First-principles data

We ran DFT (r2SCAN) on Nb3Rh4In in Pmma, #51 and found that its hyperbolic spectral bandwidth Δ(ħω) is 0.00 eV and its average interband ε₂ between 800 and 2500 nm is 61. When Cs3AcBi2Se6 in C2/m is calculated with r2SCAN+rVV10, the electron density-of-states effective mass is 0.87 m₀, the conduction band effective density of states Nc at 300 K is 2e+19 cm⁻³, the energy offset of the second conduction band from the first is 0.70 eV, the mh* is 2.0 m₀, the mdh* is 4.7 m₀ and the effective density of states for holes at T = 300 K is 2.5e+20 cm⁻³. When Y4GaSbTe2 in P2/m is calculated with r2SCAN+rVV10, the mean Bader atomic volume of yttrium is 17.1 Å³, the mean Bader atomic volume of gallium is 36.5 Å³, the mean Bader atomic volume of antimony is 40.9 Å³ and the mean Bader atomic volume of tellurium is 41.3 Å³. We ran r2SCAN+rVV10 on C24H26Cl2CoN4O16 in P-1, #2 and found that its Js is 0.050 T. We ran r2SCAN+U on TbCrO4 in I4_122, #98 and found that its total magnetic moment μ_tot excluding 4f electrons is 1 μB per formula unit and its μ₀M (excl. 4f moments) is 0.15 T. When garnet-type Ca3In2Ge3O12 is calculated with r2SCAN with spin–orbit coupling, the valence-band spin splitting is 0.00 meV, the coefficient α of the SOC-induced valence-band spin splitting is 0.00 eV Å, the SOC-induced conduction-band spin splitting is 0.00 meV and the spin-splitting coefficient α for conduction electrons is 0.00 eV Å. When NiPtIrO6 in P-31c is calculated with r2SCAN+U, the normalized volume derivative of the magnetic moment, (V/M)(dM/dV) is 0.38 and the incompressibility K is 146 GPa. When YAuGa5 in P4/mmm is calculated with DFT (r2SCAN), the yttrium electric field gradient (Vzz) is -0.35 ×10²¹ V/m² and the Y-site field-gradient asymmetry parameter is 0.00.